Computed values

| compound | space group | theory | remark | volume per atom [Å3/atom] |
|---|---|---|---|---|
| MnCu$_{3}$Al$_{2}$ | No. 123 | MACE-MPA-0 (machine-learned potential) | not the ground state | 13.0 |
| Rb$_{2}$LiInH$_{6}$ | No. 225 | MACE-MPA-0 (machine-learned potential) | - | 14.9 |